Simulation summary

Crystal, Space group, System, Functional, Remark, Result
tetragonal RhLa2CaSr, P4/mmm, -, HSE06, -, density of states N(E) averaged over approximately E_F ± 0.2 eV 0.683 states/eV per atom
ZnSiAs2, R3m, -, HSE12, -, density of states N(E) averaged over approximately E_F ± 0.2 eV 0.023 states/eV per atom
SnSe2, R3m, -, optPBE-vdW, -, density of states N(E) averaged over approximately E_F ± 0.2 eV 0.438 states/eV per atom; mean Fermi velocity ⟨v_F⟩ 5.898 10⁵ m/s
cubic TiBa2LiO6, Fm-3m, fixed LiBa2RuO6 cell, r2SCAN+rVV10, "doubtful: a missing or small moment may come from starting with too little spin, or none", density of states N(E) averaged over approximately E_F ± 0.2 eV 1.280 states/eV per atom; largest local spin magnetic moment μ_spin 0.000 μB
MgHf2C, R3m, -, HSE06, -, density of states N(E) averaged over approximately E_F ± 0.2 eV 0.457 states/eV per atom; mean Fermi velocity ⟨v_F⟩ 4.530 10⁵ m/s
rhombohedral Al4CuIr2, R-3m, -, PBEsol, -, density of states N(E) averaged over approximately E_F ± 0.2 eV 0.256 states/eV per atom; Hill shear modulus 72.96 GPa; modulus of elasticity (Hill average) 191.6 GPa; elastic modulus C11 295.0 GPa; elastic modulus C12 138.0 GPa; elastic modulus C13 101.7 GPa
rhombohedral Bi2ZrCa, R-3m, +2.4% axial strain in the [1-100] direction, HSE12s, -, "density of states N(E) averaged over approximately E_F ± 0.2 eV 0.182 states/eV per atom; mean Fermi velocity ⟨v_F⟩ 6.187 10⁵ m/s; ΔE vs. the undeformed cell 3.009 meV/atom; uniaxial stress (+ tensile, − compressive) 1.415 GPa"
tetragonal CuTa2, I4/mmm, -, AM05, -, density of states N(E) averaged over approximately E_F ± 0.2 eV 0.712 states/eV per atom; mean Fermi velocity ⟨v_F⟩ 4.964 10⁵ m/s
rhombohedral Mo2TiSi2C5, R3m, +1% (0001) biaxial strain, HSE06, -, density of states N(E) averaged over approximately E_F ± 0.2 eV 0.324 states/eV per atom; ΔE vs. the undeformed cell 2.894 meV/atom; average in-plane stress (σ_xx + σ_yy)/2 (tensile > 0) 4.033 GPa
Zr3S5Te, P3m1, +1.5% uniaxial strain along [11-20], BEEF-vdW, -, "density of states N(E) averaged over approximately E_F ± 0.2 eV 0.242 states/eV per atom; ΔE vs. the undeformed cell 1.625 meV/atom; uniaxial stress (+ tensile, − compressive) 1.449 GPa"
cubic ordered LaIn0.5Ga0.5, Fm-3m, -, PBEsol, -, "density of states N(E) averaged over approximately E_F ± 0.2 eV 0.638 states/eV per atom; mean Fermi velocity ⟨v_F⟩ 3.488 10⁵ m/s; isotropically averaged Drude plasma energy 3.340 eV; bulk resistivity × MFP, directional mean 27.07 10⁻¹⁶ Ω m²"
hexagonal Pt6YB2, P6/mmm, fixed CaPt6B2 cell, LDA, -, density of states N(E) averaged over approximately E_F ± 0.2 eV 0.291 states/eV per atom
tetragonal IrW2Ti, P4_2/mmc, fixed TiV2Ir cell, LAK, -, density of states N(E) averaged over approximately E_F ± 0.2 eV 0.846 states/eV per atom
rhombohedral In3AlAs3Bi, R3m, -, LDA, -, density of states N(E) averaged over approximately E_F ± 0.2 eV 0.084 states/eV per atom
orthorhombic Al4N3As, Pmm2, -, HSEsol, -, density of states N(E) averaged over approximately E_F ± 0.2 eV 0.085 states/eV per atom
tetragonal TaZr5Si4, P4/m, -, HISS, -, density of states N(E) averaged over approximately E_F ± 0.2 eV 0.463 states/eV per atom
monoclinic Zr2HfN, C2, -, r2SCAN, -, density of states N(E) averaged over approximately E_F ± 0.2 eV 0.444 states/eV per atom
tetragonal TaLaGe, P4/nmm, fixed LaZrGe cell, r2SCAN, -, "density of states N(E) averaged over approximately E_F ± 0.2 eV 0.833 states/eV per atom; isotropically averaged Drude plasma energy 2.440 eV; Drude ħω_p (ab-plane component) 2.693 eV; c-axis unscreened plasma energy 1.831 eV; bulk resistivity × MFP, directional mean 30.73 10⁻¹⁶ Ω m²; basal-plane ρλ 26.39 10⁻¹⁶ Ω m²"
TiPd2, I4/mmm, -3% uniaxial strain along [001], PBEsol, -, "density of states N(E) averaged over approximately E_F ± 0.2 eV 0.700 states/eV per atom; mean Fermi velocity ⟨v_F⟩ 3.192 10⁵ m/s; ΔE vs. the undeformed cell 6.879 meV/atom; uniaxial stress (+ tensile, − compressive) -5.193 GPa"
RuNi2Si3, P4/mmm, -, r2SCAN, -, density of states N(E) averaged over approximately E_F ± 0.2 eV 0.259 states/eV per atom
tetragonal AgCu5Si, P4/mmm, fixed Pd5AgSi cell, MS-PBEl, -, density of states N(E) averaged over approximately E_F ± 0.2 eV 0.394 states/eV per atom
YRu2Cu2C, P4/mmm, on the lattice of YRu2Zn2C, LDA, -, density of states N(E) averaged over approximately E_F ± 0.2 eV 0.807 states/eV per atom
rhombohedral Mn3Ta2Si, R-3m, -, r2SCAN+rVV10, -, density of states N(E) averaged over approximately E_F ± 0.2 eV 0.737 states/eV per atom; spin polarisation near the Fermi level 20.05 %; largest local spin magnetic moment μ_spin 1.701 μB
La2C, P4/mmm, -, WC, -, density of states N(E) averaged over approximately E_F ± 0.2 eV 0.841 states/eV per atom; mean Fermi velocity ⟨v_F⟩ 3.725 10⁵ m/s